Computed values

crystal & space group & case & functional & remark & result & experiment \\
\hline
Cu$_{5}$Sc & F$\bar{4}$3m & Lu incorporated on the Sc sublattice, 1 in every 4 substituted & optPBE-vdW & - & substitution energy E$_{sub}$ -0.10 eV & - \\
ordered NbAs$_{0.5}$P$_{0.5}$ & Pc & Ta incorporated on the Nb sublattice (next to 1 As and 5 P), 1 in every 16 substituted & PBEsol & - & lattice parameter a 4.780 Å; lattice constant b 9.551 Å; c 6.207 Å; average bond length at the dopant site (6 nearest neighbors) 2.557 Å; relative change in mean atomic volume -0.053 % & - \\
NbTi$_{3}$Ge$_{5}$Si$_{3}$ & P2 & neutral vacancy on the Ge sublattice (next to 5 Ge, 2 Nb and 3 Ti), 36-atom supercell, elemental reference states & HSE06 & doubtful: it includes the strain energy of another functional's geometry & formation energy E$_{f}$ 1.77 eV & - \\
Pb5SSe4 & I4/m & (100) surface, 9.6 Å film & r2SCAN & - & E$_{vac}$ − E$_{VBM}$ 4.75 eV & - \\
Hf$_{2}$Ge & I4/mcm & K incorporated on the Hf sublattice, 1 in every 16 substituted & PBEsol & - & average DOS within approximately ±0.4 eV of the Fermi level 0.658 states/eV per atom & - \\
SrCa2Te3 & Immm & (010) surface, 12.8 Å film & HSE06 & - & E$_{vac}$ − E$_{VBM}$ 5.08 eV & - \\
SiAs & - & sheet & HSE06 & - & E$_{vac}$ − E$_{VBM}$ 5.91 eV & - \\
TiZn$_{2}$O$_{4}$ & Imma & - & HSE06 & - & calculated maximum gap around the Fermi energy 3.130 eV; calculated electronic gap between occupied and empty levels 3.130 eV & TiZn2O4 (cubic inverse spinel, Fd-3m): optical gap 3.44 eV (direct Tauc plot, phase assigned within multiphase powder, diffuse reflectance Tauc plot) \\
Th$_{2}$N$_{2}$S(11$\bar{2}$0) surface & P$\bar{3}$m1 & film thickness 8.0 Å & PBEsol & - & calculated band gap 1.58 eV & - \\
Pt$_{2}$CoW(100) surface & I4/mmm & film thickness 3.8 Å & HSE06 & doubtful: it includes the strain energy of another functional's geometry & surface energy per unit area 2.12 J/m^2 & - \\
RhNbBaO$_{6}$ & P312 & - & r2SCAN & - & lattice parameter a 5.285 Å; c 5.720 Å; ρ 5.151 g/cc; ⟨d$_{NN}$⟩ 2.042 Å; closest atom–atom distance 1.956 Å & - \\
ordered InP$_{0.5}$Sb$_{0.5}$ & I$\bar{4}$2d & - & GAM & - & atomic volume 31.8 A^3/atom & - \\